Computed values

Calculations on W–O bond cleavage in WO2(OH)-OWO2OH (a cluster model of WO3) by OH⁻ in aqueous solution (hydrolysis in 1 M etchant with 4 extra explicit solvent waters) with r2SCAN-D4/SMD//B3LYP-D4 (remark: this method missed its lab check; includes the metal's uptake of water; the metal may hold too few waters; forms with a further bridge, which can be much lower, were left out) yield a relative Gibbs free energy of the W–O cleavage TS at 25 °C (separated reactants = 0) of -88.7 kJ mol⁻¹.